DFT results

diamond cubic Si in Fd-3m, Ta on Si's site, charge +1, Ta relaxed off the site
functional: GGA-PBEsol
remark: from a small supercell, whose images affect the defect strongly
Ta–Si distance for the 3 nearest Si atoms among the neighbors of Ta and of its initial site: 2.45 Å
longitudinal force constant between Ta and each of the 3 nearest Si atoms neighboring it or its starting site: 10.8 eV/Å²
interatomic distance between Ta and the 4th nearest of the silicon atoms neighboring it or its starting position: 2.74 Å
stretching constant k(Ta–Si) for the 4th nearest Si among atoms neighboring Ta or its starting site: 3.1 eV/Å²
Ta–Si distance (5th to 7th nearest Si among the neighbors of Ta and of its initial site): 3.08 Å
radial force constant for the 5th to 7th shortest Ta–Si contacts (counting Si atoms neighbouring Ta or its unrelaxed site): 0.7 eV/Å²

4H-carborundum in No. 186, Ta replacing C, 4H polytype, quasi-cubic (k) C site, charge +1, Ta relaxed off the site
functional: HSE
remark: from a small supercell, whose images affect the defect strongly
interatomic distance between Ta and the 4th nearest of the silicon atoms neighboring it or its starting position: 2.66 Å
stretching constant k(Ta–Si) for the 4th nearest Si among atoms neighboring Ta or its starting site: 6.1 eV/Å²